rigid-ion Morse (force field) gives BaSr2Sn3O9 (space group P-3m1) a volume of 14 Å³/atom.
GGA-PBEsol gives orthorhombic Al5Cu4Ag3 (space group Cmm2) (at 10 GPa) a volume of 14 Å³/atom.
SevenNet-l3i5 (machine-learned potential) predicts that tetragonal SnGe2Te3 (space group I4/mmm) has a volume of 29 Å³/atom.
LDA gives cubic KCsSe (space group F-43m) a volume of 40 Å³/atom.